First-principles data

According to r2SCAN+U, VAs2O6 [P21] has a V/N of 13.4 Å^3/atom. At the DFT-r2SCAN level, Rb2SrBeH6 [Cmc21] shows a V/N of 19.2 Å^3/atom. At the DFT-r2SCAN level, GdCoGe [P4/nmm] shows a V/N of 18.9 Å^3/atom. According to DFT-r2SCAN, Sr4ZnO5 [Pnma] has a V/N of 16.4 Å^3/atom.